Simulation summary

[optB88-vdW//r²SCAN+rVV10] amorphous Al2O3 with 7.2 OH/nm², reaction O-H* + Ru(EtCp)2 → O-Ru(EtCp)* + EtCpH (Ru(EtCp)2 = bis(ethylcyclopentadienyl)ruthenium) at a full inhibitor layer of (dimethylamino)trimethylsilane (bound by SiMe3(NMe2) + H* → SiC3H9* + C2H7N; 2.7 per nm²), surface cell area 1.11 nm² (remark: not checked against measurements; one patch of a glass that a learned potential made; the slab has a lower form): reaction energy (from the separated reactants to the separated products) = 1.63 eV
[RPBE on r²SCAN geometries] an extra Na atom in amorphous W2C, relaxed from the largest voids, mean over sites (remark: the same calculation in r2SCAN missed its lab check; a learned potential made the glass; the glass settled further at some sites; single hops understate the barrier to diffusion): barrier of the easiest single hop = 2.05 eV, solution energy at the easiest hop's saddle (against bulk Na) = 4.74 eV
[r²SCAN] substitutional N on an O site with added H near the amorphous HfO2/amorphous InGaZn4O7 interface, 0.5 angstroms inside the InGaZn4O7 (amorphous) from interface 1 (remark: one site in one model; the passivant doesn't stay bonded at the defect; a nearby site is lower; a lower state of another sort isn't counted; includes a wider rearrangement of the stack; its depth differs with its charge; not checked against measurements): binding energy (positive if bound) relative to interstitial H 5.8 Å into the amorphous InGaZn4O7 (Fermi level at the VBM of amorphous InGaZn4O7) = 2.30 eV
[r²SCAN] a-InGaZnO4 (cooling rate 270 K/ps), Ga atom (bonded to 4 O; 3.97 Å from the defect) (the higher in coupling of 2 such) at interstitial H (charge -1; as H on metal; nearest metals Zn at 1.6 Å, In at 1.8 Å, Ga at 2.5 Å, Zn at 3.0 Å and In at 3.2 Å) (remark: such values missed their lab check; a learned potential made the glass; usually not the lowest form at this charge): quadrupole coupling C_Q of ⁷¹Ga = 17.9 MHz, field-gradient asymmetry η = 0.71
[RPBE-D3//r²SCAN+rVV10] atomic S adsorbed on α-quartz SiO2(0001) with 9.7 geminal silanols per nm², coverage 0.70 per nm², reacted: SOH (with OH from the surface, on Si) (remark: the same calculation in r2SCAN+rVV10 missed its lab check; other products may be lower): reactive adsorption energy from the gas (negative if exothermic) = -1.09 eV
[scalar-relativistic CCSD(T)] an isolated pair of neutral Li and Na atoms, lowest electronic state found, head-on collision, by centre-of-mass energy (remark: not checked against measurements): distance of closest approach (at 1 eV) = 1.705 Å, distance of closest approach (at 3 eV) = 1.382 Å, distance of closest approach (at 10 eV) = 1.037 Å, distance of closest approach (at 30 eV) = 0.792 Å, distance of closest approach (at 100 eV) = 0.553 Å, distance of closest approach (at 300 eV) = 0.3318 Å
[GGA-PBEsol] InP (F-43m), in tension along [110], other stresses relaxed: true tensile stress (at 1% tensile strain) = 0.87 GPa, true tensile stress (at 2.5% tensile strain) = 2.09 GPa, true tensile stress (at 5% tensile strain) = 3.97 GPa, true tensile stress (at 7.5% tensile strain) = 5.63 GPa, true tensile stress (at 10% tensile strain) = 7.06 GPa, true tensile stress (at 12.5% tensile strain) = 8.26 GPa
[r²SCAN] HfZrO4 (Pc), H(i)-W(Hf), chemically ordered alloy, most stable configuration at every charge state (remark: the supercell may bias an open shell's anisotropy; not checked against measurements): slope of the formation energy with tensile biaxial strain in the (001) plane (charge -1, Fermi level at the valence band top) = 13 meV/%, slope of the formation energy with tensile strain under uniaxial stress along [100] (charge -1, Fermi level at the valence band top) = 39 meV/%
[r²SCAN] interstitial H at the Σ3 (111)[1-10] symmetric tilt grain boundary in fluorite NiSi2, best interstitial site found, one segregated atom per 0.88 nm² of boundary plane (remark: not checked against measurements): segregation energy from an interstitial site in bulk NiSi2 (negative if bound) = -1.59 eV
[B3LYP-D4/C-PCM] seventh transition state in the aqueous cleavage of the Si-N bond of Si(NH2)2F-NHSiH3 (a cluster model of silicon nitride) by NH2OH (by its O), 3 further explicit waters, etchant at 1 mol/L, associative path; at this point: H transfer: Si-N distance (bond to the leaving group) = 2.019 Å, magnitude of the imaginary frequency = 1002 cm-1
[r²SCAN+rVV10//rev-vdW-DF2] TiI3 on the Si/Ti-terminated C54 TiSi2(131) surface (a < b < c setting) (remark: the same calculation in rev-vdW-DF2 missed its lab check on binding energies): harmonic free energy of adsorption at 10 Pa (200 °C) = -3.16 eV, harmonic free energy of adsorption at 10 Pa (300 °C) = -2.87 eV, harmonic free energy of adsorption at 10 Pa (400 °C) = -2.58 eV
[HSE] polar orthorhombic (Pca21) Hf0.5Zr0.5O2 with Si on 6.25% of the cation sites and uncompensated vacancies on 1.56% of the O sites, stress-free, one quasi-random Hf15Zr15Si2O63 cell (remark: not checked against measurements; the polar phase is strongly distorted; uncertain, as one strain is very soft): Hill bulk modulus = 150 GPa, Hill shear modulus = 51 GPa
[rev-vdW-DF2] CH2CH(O)CHC adsorbed on the Ir(111) surface: net Bader charge on the adsorbate = -0.80 e, work function change on adsorption (one adsorbate per 1.03 nm²) = -0.52 eV, highest harmonic wavenumber of the adsorbate = 3016 cm-1
[a collision-limit estimate on ωB97M(2)//PBE0-D3(BJ) with Lindemann falloff] gas-phase reaction Al(dmap)Cl2 → Al(CH3NCH2CH(CH3)O)Cl2 + CH3, dmap: 1-dimethylamino-2-propoxide (remark: not checked against measurements): log10 of an upper bound on the rate constant in s⁻¹ (300 °C, in 100 Pa of N2) = -11.3
[r²SCAN (VASP)] Al (Fm-3m), Zn_Al at the (111) intrinsic stacking fault, bulk site taken as the zero of energy (remark: not checked against measurements): site energy (1.2 Å from the fault's middle, in hexagonal stacking) = 0.007 eV, site energy (3.5 Å from the fault's middle, in cubic stacking) = 0.025 eV, site energy (5.8 Å from the fault's middle, in cubic stacking) = -0.005 eV, site energy (10.4 Å from the fault's middle, in cubic stacking) = -0.001 eV
[r²SCAN+rVV10] WZ GaN(0001) between (0001)-oriented cobalt plates with no voltage across them, 8 cation planes thick, hcp Co strained to fit the film, abrupt single-domain model (remark: not checked against measurements; an electrode reconstructed): out-of-plane polarization in the film's middle as a share of the bulk's = 101 %
[B3LYP-D4/C-PCM with no outer waters] [Zn(C2H3O2)(OH)(H2O)3](aq), trigonal bipyramidal, singlet, ligand bound by 1 carboxyl O; ligand, in any protonation state: acetate: O-H bond length of the most positive H = 0.971 Å, zero-point energy = 356.1 kJ/mol, coordination number of Zn = 5
[optB88-vdW//rev-vdW-DF2] elementary step Al(CH3)2Cl2* + TaCl4* → Ta(CH3)Cl4* + Al(CH3)Cl2* on Al-terminated Al3Ta(110) (remark: the same calculation in rev-vdW-DF2 missed its lab check; the program warned about an electronic state; the saddle is only one stage's, and another may be higher; DFT didn't follow the whole path; further bonds break past the saddle): activation barrier from the separately adsorbed reactants = 2.22 eV
[transition-state theory on ωB97M-V//r²SCAN+rVV10] aminated m-HfO2(001) with 3.8 bridging NH2/nm² and 3.8 bridging OH/nm², aniline adsorbed, at a gas pressure of 10 Pa, in a 1.06 nm² simulation cell (remark: not checked against measurements; the slab has a lower form): log10 of the equilibrium fractional coverage by the intact molecule, ignoring reactions (250 °C) = -4.0
[RPBE] Ni (Fm-3m), F trapped at a vacancy, ferromagnetic, F next to 9 Ni, including the vacancy's formation, F taken from HF with release of H2 (remark: not checked against measurements): solution energy (without zero-point energy) = 3.30 eV, solution energy (with zero-point energy) = 3.21 eV
[RPBE//r²SCAN+rVV10] (OH + H)/Si(100)-(2×1) at one pair per dimer with all OH along the same edge of the row, reaction O-H* + AlCl3 → O-AlCl2* + HCl (first ligand exchange), cell area 1.18 nm² (remark: not checked against measurements): adsorption energy before reaction (negative if bound) = -0.79 eV, reaction energy (from the separated reactants to the separated products) = -0.45 eV, reaction energy (from the separated reactants to the adsorbed products, before desorption) = -0.51 eV, desorption energy of the gaseous product = 0.05 eV
[r²SCAN] 3C-SiC, P(Si) center, defect charge of +1: displacement of P from the lattice site = 0.00 Å
[PBE0-D3(BJ)//ωB97X-D3(BJ)] vapor-phase elimination of atomic Br from AsOBr3 to give AsOBr2 (remark: not checked against measurements): bond dissociation energy at 0 K = 2.19 eV
[r²SCAN] α-Ti, migration of the Re(Ti)–Va(Ti) pair, path: the lowest for long-range travel within one plane: migration barrier = 0.82 eV
[ωB97M(2)//PBE0-D3(BJ)] the gas-phase reaction Zn(acac)2 + HF → ZnF(acac) + Hacac, acac: acetylacetonato (remark: not checked against measurements; the saddle lies below the separated products; the barrier from the reactants' complex may be much higher): activation enthalpy at 298 K (one step, from separated reactants) = 11.6 kJ/mol
[r²SCAN on HSE06 geometries] monoclinic ZrO2 (P2_1/c), Ti(Zr) center, charge +2, spin 1, about C1 symmetry, nucleus: O with 1 Ti at 1.89 Å and 2 Zr at 2.21 to 2.41 Å, 2.54 Å from the atom with the most spin (remark: a lower, rearranged state exists; in a test radical the isotropic part was over 25% off the all-electron value): isotropic ¹⁷O hyperfine coupling a = -31.4 MHz, axial ¹⁷O hyperfine coupling b (A∥ = a + 2b) = -12.6 MHz
[B2GP-PLYP-D3(BJ)//ωB97X-D3(BJ)] the gas-phase dissociative electron attachment e⁻ + In(iPr)2 → In(iPr) + iPr⁻ (remark: not checked against measurements): thermochemical threshold energy at 0 K = 1.06 eV
[a mean-field microkinetic model on r²SCAN+rVV10//rev-vdW-DF2 (worse than guessing on published processes)] thermal ALD of CuAl2 on Al-terminated θ-CuAl2(001) from Cu(acac)2, then Al(CH3)3, then H2, doses: 10 Pa for 2 s then 100 Pa for 10 s then 100 Pa for 10 s, with 5 s purges, acac: acetylacetonate (remark: this model missed its lab check; the precursor already loosens a ligand as it lands; the model has no sink for the precursor's carbon, so any that stays limits growth; saturation is unsure, as dense layers rebuild the surface; no growth of CuAl2, with solid Al2O3 favoured; that may be false, as this functional puts deposition too far uphill; the co-reactant alone keeps depositing its own metal): net Al growth per cycle (300 °C) = 0.77 atoms/nm², net Cu growth per cycle (300 °C) = 0.00 atoms/nm²
[ωB97M-V//ωB97X-D3(BJ)] loss of F⁻ from SiF4(NH3) on gas-phase electron attachment to leave neutral SiF3(NH3) (remark: not checked against measurements): thermochemical threshold energy at 0 K = 3.55 eV
[ωB97X-D3(BJ)] gaseous CuCp(PH3)⁺, doublet, cation of: (cyclopentadienyl)(phosphine)copper: Hirshfeld charge on the Cu atom = 0.42 e, Hirshfeld charge on the cyclopentadienyl ligand = 0.28 e, Hirshfeld charge on the phosphine ligand = 0.30 e, Hirshfeld spin population on the Cu atom = 0.20, Hirshfeld spin population on the cyclopentadienyl ligand = 0.78, Hirshfeld spin population on the phosphine ligand = 0.02
[r²SCAN] F_i defect in amorphous In-Ga oxide, cation ratio In:Ga = 1:1, site occupied as fluoride at defect charge -1, In cations 2.21, 2.32 and 2.39 Å from F, electron chemical potential at the CBM, ½F2 reference state (remark: a learned potential made the glass; not checked against measurements; one site in one model): formation energy (charge -1) = -3.12 eV
[r²SCAN] O vacancy holding one H in amorphous In-Ga-Sn-Zn oxide (In:Ga:Sn:Zn = 2:1:1:2), q = 0, d(H–Sn) = 1.87 Å, d(H–In) = 2.09 Å, d_min(H···O) = 2.55 Å (remark: a learned potential made the glass): Bader charge of H = -0.47 e